rhombohedral BiBa$_2$SbO$_6$ (+1% (0001) biaxial strain) was studied in HSE06, where its computed E$_g$ (direct) equals 3.926 eV.

Within HSE06+D3(BJ), Ge3Sn2S5Se5 (P3m1) is found to have a computed E$_g$ (direct) of 1.116 eV and a directionally averaged hole effective mass (harmonic mean) of 0.482 m₀.

tetragonal zinc nitride fluoride (Zn$_2$NF) (I4$_1$/amd, tetragonal) was studied in SCAN, where its computed E$_g$ (direct) equals 0.879 eV.

Within HISS+SOC, tetragonal InAgBr$_4$ (I$\bar{4}$, tetragonal) (at a pressure of 3 GPa) is found to have a computed E$_g$ (direct) of 3.642 eV.